Simulation summary

When B₂C₂Gd (space group P4/mbm, no. 127) is calculated with DFT (r2SCAN), the ΔH_f is -0.5 eV per atom. When NaLaTe2 (space group R-3m) is calculated with DFT (r2SCAN), the ΔH_f is -1.7 eV per atom.